Computed values

Within r2SCAN+rVV10, the etch step (*O)SiCl3 + HCl(g) → *OH + SiCl4(g) (HCl breaking the last Si-O back bond; once the site has reacted with 2 HCl) on (101) surface of α-cristobalite SiO$_2$ with 4.9 chlorine atoms per square nanometer (lateral cell size: 1.63 nm²) is found to have a r(O–H) (newly formed bond, product) of 0.97 Å.